Computed values

* ScMgBiSb in P4/nmm: PBE ρ 6.514 g/cm^3, mean nearest-neighbour distance 3.062 Å, unit-cell edge length a 4.422 Å, c-axis length 10.43 Å, mean distance d_avg of the 12 nearest atoms from the Sc site 3.370 Å
* wurtzite AlSb in P63mc: PBEsol ρ 4.212 g/cm^3, mean nearest-neighbour distance 2.668 Å, unit-cell edge length a 4.350 Å, c-axis length 7.158 Å, shortest distance between aluminum and a neighbouring atom 2.668 Å; vs experiment: AlSb (cubic, F-43m): density 4.26 g/cm³ (298 K)
* Ge2BiSbSe5 in R3m: r2SCAN+rVV10 ρ 6.164 g/cm^3, mean nearest-neighbour distance 2.744 Å, unit-cell edge length a 3.985 Å, c-axis length 51.17 Å
* Cu2Cl3 in R-3c: LDA ρ 4.583 g/cm^3, mean nearest-neighbour distance 2.368 Å, unit-cell edge length a 5.982 Å, c-axis length 16.38 Å, mean distance d_avg of the 6 nearest atoms from the Cu site 2.406 Å
* B2 WMo in Pm-3m, +1.5% biaxial strain in the (001) plane: PBE ρ 14.31 g/cm^3, mean nearest-neighbour distance 2.763 Å, shortest W–X distance (X in the first shell) 2.763 Å, longest W–neighbour distance in the first coordination sphere 2.763 Å, ε_⊥ (normal to the (001) plane) -1.012 %
* titanium oxide (TiO2) in Fd-3m, (110)-plane biaxial strain: -2.25%: PBEsol ρ 1.855 g/cm^3, mean nearest-neighbour distance 1.797 Å, shortest O–X distance (X in the first shell) 1.792 Å, longest O–neighbour distance in the first coordination sphere 1.806 Å, ε_⊥ (normal to the (110) plane) 3.055 %; vs experiment: unstrained TiO2 (phase not stated): density 4.23 g/cm³ (fully dense)
* cobalt sulfide (Co9S8) in Fm-3m, (110)-plane biaxial strain: +1.5%: r²SCAN ρ 5.597 g/cm^3, mean nearest-neighbour distance 2.136 Å, shortest S–X distance (X in the first shell) 2.093 Å, longest S–neighbour distance in the first coordination sphere 2.378 Å, ε_⊥ (normal to the (110) plane) -1.160 %; vs experiment: unstrained Co9S8 (pentlandite, Fm-3m): density 5.34 g/cm³ (X-ray cell)
* intermetallic KNaIn7 in P3m1: PBE ρ 5.294 g/cm^3, mean nearest-neighbour distance 3.194 Å, unit-cell edge length a 6.817 Å, c-axis length 6.748 Å, d_avg (In site to first-shell neighbours) 3.307 Å
* ordered Cd0.5Zn0.5O in P-4m2: PBE ρ 6.036 g/cm^3, mean nearest-neighbour distance 2.064 Å, unit-cell edge length a 3.413 Å, c-axis length 4.953 Å, mean distance d_avg of the 4 nearest atoms from the Cd site 2.212 Å
* Ba2HfZrO6 in P4/mmm: PBE ρ 7.082 g/cm^3, mean nearest-neighbour distance 2.278 Å, unit-cell edge length a 4.218 Å, c-axis length 8.439 Å, mean distance d_avg of the 12 nearest atoms from the Ba site 2.983 Å
* W2SSe3 in P-6m2: rev-vdW-DF2 ρ 8.847 g/cm^3, mean nearest-neighbour distance 2.514 Å, unit-cell edge length a 3.267 Å, c-axis length 25.85 Å
* ordered Zr0.5Ti0.5O2 in Pmn21: PBE ρ 4.732 g/cm^3, mean nearest-neighbour distance 2.002 Å, unit-cell edge length a 3.141 Å, b 9.540 Å, c-axis length 4.756 Å, mean distance d_avg of the 6 nearest atoms from the Zr site 2.101 Å; vs experiment: Zr0.5Ti0.5O2 (orthorhombic, Pbcn): density 5.15 g/cm³ (theoretical density from unit cell)